DFT results

r2SCAN+rVV10 run on freestanding (011)-oriented Hf₀.₅Zr₀.₅O₂ thin film 8 cation layers thick, cut from the ferroelectric orthorhombic Pca2_1 phase, polar axis c, Hf and Zr in alternate planes, with 3 × (O added as a peroxide) on each face per 37 Å² cell (remark: not checked against measurements) finished: mean bond length of O bound to 3 cations (at the polarization's positive face) = 2.07 Å, mean Bader charge of O bound to 3 cations (at the polarization's positive face) = -1.30 e, mean bond length of peroxide O bound to 1 cation (at the polarization's positive face) = 2.02 Å, mean Bader charge of peroxide O bound to 1 cation (at the polarization's positive face) = -0.52 e, mean bond length of peroxide O bound to 2 cations (at the polarization's positive face) = 2.25 Å, mean Bader charge of peroxide O bound to 2 cations (at the polarization's positive face) = -0.69 e
r2SCAN+rVV10 run on freestanding (001)-oriented HfO₂ thin film 6 cation layers thick, cut from the ferroelectric orthorhombic Pca2_1 phase, polar axis c, with 2 H2O taken up on each face per 26 Å² cell, faces named by its polarization as cut (remark: not checked against measurements; the film left that phase as it relaxed, and what it became depends on the search) finished: mean bond length of O bound to 3 cations (at the polarization's positive face) = 2.08 Å, mean Bader charge of O bound to 3 cations (at the polarization's positive face) = -1.29 e